{"formula": "beta-Si3N4", "case": "Rh_i, charge 0, spin 1/2, about C1 symmetry, nucleus: Si with 4 N at 1.73 to 1.75 Å, 3.18 Å from the atom with the most spin", "xc": "DD-PBE0 on HSE06 geometries", "Voronoi spin population of the atom [electrons]": 0.000}
{"formula": "c-In2O3", "case": "Hf_In–F_i, charge +1, spin 1/2, on the In site with 6 O at a mean 2.19 Å, about C1 symmetry, nucleus: Hf with 1 F at 2.07 Å and 6 O at 2.07 to 2.17 Å, part of the defect, 2.12 Å from the atom with the most spin", "xc": "hybrid DFT (HSE06)", "remark": "a lower, rearranged state exists", "Voronoi spin population of the atom [electrons]": -0.011, "p contribution to the site's PAW-sphere spin magnetisation [electrons]": -0.001, "d-orbital spin population in the atom's PAW sphere [electrons]": -0.012}
{"formula": "m-HfO2", "case": "Y_Hf–Li_i, charge +1, spin 1/2, about C1 symmetry, nucleus: Y with 7 O at 2.16 to 2.35 Å, part of the defect, 2.28 Å from the atom with the most spin", "xc": "r2SCAN on HSE06 geometries", "remark": "a lower, rearranged state exists", "Voronoi spin population of the atom [electrons]": -0.006}
{"formula": "4H-SiC", "sg": "P63mc", "case": "B on C's site next to Ga on Si's site, 4H polytype, charge -1, spin 1/2, on the hexagonal site of Si and the quasi-cubic site of C, about Cs symmetry, nucleus: C with 4 Si at 1.88 to 1.90 Å, 2.99 Å from the atom with the most spin", "xc": "r2SCAN on HSE06 geometries", "Voronoi spin population of the atom [electrons]": 0.036}
{"formula": "Si-I", "case": "In_Si–Te_Si, charge 0, spin 1/2, about C3v symmetry, nucleus: Te with 3 Si at 2.60 to 2.61 Å and 1 In at 2.85 Å, part of the defect, 2.6 Å from the atom with the most spin", "xc": "PBEsol on HSE06 geometries", "remark": "the cell is far too small for this state", "Voronoi spin population of the atom [electrons]": 0.026}
{"formula": "beta-Ga2O3", "sg": "C2/m", "case": "In_Ga–Li_Ga, charge -1, spin 1/2, on the Ga site with 4 O at a mean 1.84 Å and the Ga site with 6 O at a mean 2.00 Å, about C1 symmetry, nucleus: Ga with 4 O at 1.78 to 1.88 Å, 3.23 Å from the atom with the most spin", "xc": "PBEsol on HSE06 geometries", "Voronoi spin population of the atom [electrons]": -0.001}
{"formula": "zincblende GaP", "case": "V_P–H_i, charge -1, spin 1/2, about Cs symmetry, nucleus: P with 4 Ga at 2.35 to 2.39 Å, 2.39 Å from the atom with the most spin, mean of 2 alike", "xc": "PBEsol on HSE06 geometries", "Voronoi spin population of the atom [electrons]": 0.053}
{"formula": "rutile SnO2", "sg": "P42/mnm", "case": "Rh on Sn's site, charge +1, spin 1, about D2h symmetry, nucleus: Sn with 6 O at 2.06 to 2.08 Å, 5.87 Å from the atom with the most spin, mean of 4 alike", "xc": "DD-PBE0 on HSE06 geometries", "Voronoi spin population of the atom [electrons]": 0.000}
{"formula": "wurtzite AlN", "sg": "P63mc", "case": "B on Al's site next to Zr on Al's site, charge 0, spin 1/2, about C1 symmetry, nucleus: Al with 4 N at 1.89 to 1.91 Å, 5.31 Å from the atom with the most spin", "xc": "hybrid DFT (HSE06)", "Voronoi spin population of the atom [electrons]": 0.004, "integrated s spin density inside the atomic PAW sphere [electrons]": 0.001, "p contribution to the site's PAW-sphere spin magnetisation [electrons]": 0.002}
{"formula": "HfSiO4", "sg": "I41/amd", "case": "Fe on Hf's site, charge 0, spin 3, about C1 symmetry, nucleus: Hf with 8 O at 2.07 to 2.29 Å, 3.83 Å from the atom with the most spin", "xc": "r2SCAN on HSE06 geometries", "remark": "the ground state is unsure", "Voronoi spin population of the atom [electrons]": -0.010}
{"formula": "InGaZnO4", "sg": "P2/m", "case": "Hf on In's site next to a vacancy of In, Ga and Zn ordered in rows, charge -1, spin 1/2, on the In site with 6 O at a mean 2.19 Å and the In site with 6 O at a mean 2.19 Å, about C1 symmetry, nucleus: In with 6 O at 2.11 to 2.26 Å, 3.99 Å from the atom with the most spin", "xc": "DD-PBE0 on HSE06 geometries", "Voronoi spin population of the atom [electrons]": 0.000}
{"formula": "diamond (C)", "case": "Co_C, charge -2, spin 3/2, about Td symmetry, nucleus: Co with 4 C at 1.78 Å, part of the defect and with the most spin", "xc": "hybrid DFT (HSE06)", "Voronoi spin population of the atom [electrons]": 2.023, "integrated s spin density inside the atomic PAW sphere [electrons]": 0.009, "p contribution to the site's PAW-sphere spin magnetisation [electrons]": 0.296, "d-orbital spin population in the atom's PAW sphere [electrons]": 1.705}
{"formula": "zincblende GaAs", "case": "Au_Ga, charge 0, spin 1, about C3v symmetry, nucleus: Ga with 4 As at 2.45 to 2.47 Å, 3.99 Å from the atom with the most spin, mean of 6 alike", "xc": "PBEsol on HSE06 geometries", "remark": "the ground state is unsure; sensitive to the k-mesh", "Voronoi spin population of the atom [electrons]": 0.020}
{"formula": "zincblende SiGe", "sg": "F-43m", "case": "Ga_Si–Ga_Si, an ordered alloy, charge -1, spin 1/2, about C2v symmetry, nucleus: Si with 4 Ge at 2.39 to 2.41 Å, 6.1 Å from the atom with the most spin, mean of 4 alike", "xc": "PBEsol on HSE06 geometries", "remark": "the cell is far too small for this state", "Voronoi spin population of the atom [electrons]": 0.009}
{"formula": "BN", "sg": "F-43m", "case": "C on N's site next to Si on B's site, charge +1, spin 1/2, about C3v symmetry, nucleus: Si with 3 N at 1.69 Å and 1 C at 1.74 Å, part of the defect, 1.74 Å from the atom with the most spin", "xc": "PBEsol on HSE06 geometries", "remark": "probably depends on the cell's size", "Voronoi spin population of the atom [electrons]": 0.038}
{"formula": "hexagonal La2O3", "sg": "P-3m1", "case": "Al on La's site next to interstitial O, charge +1, spin 1/2, about C1 symmetry, nucleus: La with 7 O at 2.34 to 2.72 Å, 4.79 Å from the atom with the most spin", "xc": "hybrid DFT (HSE06)", "Voronoi spin population of the atom [electrons]": 0.004, "p contribution to the site's PAW-sphere spin magnetisation [electrons]": 0.001, "d-orbital spin population in the atom's PAW sphere [electrons]": 0.002}
{"formula": "HfZrO4", "sg": "Pc", "case": "F on O's site next to Y on Zr's site, polar orthorhombic phase, Hf and Zr in alternate (001) planes, charge +1, spin 1/2, on the O site with 1 Hf and 2 Zr at a mean 2.11 Å, about C1 symmetry, nucleus: Y with 1 F at 2.20 Å and 6 O at 2.20 to 2.37 Å, part of the defect, 2.37 Å from the atom with the most spin", "xc": "r2SCAN on HSE06 geometries", "remark": "a lower, rearranged state exists", "Voronoi spin population of the atom [electrons]": -0.002}
{"formula": "monoclinic ZrO2", "sg": "P21/c", "case": "N on O's site next to Ti on Zr's site, charge 0, spin 1/2, on the O site with 3 Zr at a mean 2.09 Å, about C1 symmetry, nucleus: Ti with 6 O at 1.86 to 2.35 Å and 1 N at 1.96 Å, part of the defect, 1.96 Å from the atom with the most spin", "xc": "DD-PBE0 on HSE06 geometries", "remark": "this charge is never the stable one", "Voronoi spin population of the atom [electrons]": -0.028}
{"formula": "cubic Y2O3", "sg": "Ia-3", "case": "Sc on Y's site, charge +1, spin 1/2, on the Y site with 6 O at a mean 2.28 Å, about C1 symmetry, nucleus: Y with 6 O at 2.16 to 2.64 Å, 2.64 Å from the atom with the most spin", "xc": "PBEsol on HSE06 geometries", "Voronoi spin population of the atom [electrons]": -0.002}
{"formula": "low quartz (SiO2)", "case": "K_i, charge 0, spin 1/2, about C1 symmetry, nucleus: Si with 4 O at 1.68 to 1.75 Å, with the most spin", "xc": "hybrid DFT (HSE06)", "remark": "this charge is never the stable one", "Voronoi spin population of the atom [electrons]": 0.577, "integrated s spin density inside the atomic PAW sphere [electrons]": 0.123, "p contribution to the site's PAW-sphere spin magnetisation [electrons]": 0.120, "d-orbital spin population in the atom's PAW sphere [electrons]": 0.029}
{"formula": "wurtzite ZnO", "sg": "P63mc", "case": "K on Zn's site, charge 0, spin 1/2, about Cs symmetry, nucleus: Zn with 4 O at 1.95 to 1.98 Å, 4.67 Å from the atom with the most spin, mean of 2 alike", "xc": "PBEsol on HSE06 geometries", "remark": "another electronic state than HSE06's", "Voronoi spin population of the atom [electrons]": 0.005}
{"formula": "zinc-blende InP", "sg": "F-43m", "case": "P on In's site next to P on In's site, charge +1, spin 1/2, about C1 symmetry, nucleus: P with 1 P at 2.23 Å and 3 In at 2.59 to 2.64 Å, 4.1 Å from the atom with the most spin", "xc": "PBEsol on HSE06 geometries", "remark": "this charge is never the stable one", "Voronoi spin population of the atom [electrons]": 0.069}
{"formula": "Si2N2O", "sg": "Cmc21", "case": "F on O's site next to P on Si's site, charge -1, spin 1/2, about C1 symmetry, nucleus: Si with 1 O at 1.63 Å and 3 N at 1.71 to 1.75 Å, 3.09 Å from the atom with the most spin", "xc": "DD-PBE0 on HSE06 geometries", "remark": "this charge is never the stable one", "Voronoi spin population of the atom [electrons]": 0.020}
{"formula": "alpha-Al2O3", "sg": "R-3c", "case": "Cd on Al's site, charge 0, spin 1/2, about C1 symmetry, nucleus: Cd with 6 O at 2.03 to 2.23 Å, part of the defect, 2.18 Å from the atom with the most spin", "xc": "r2SCAN on HSE06 geometries", "Voronoi spin population of the atom [electrons]": 0.134}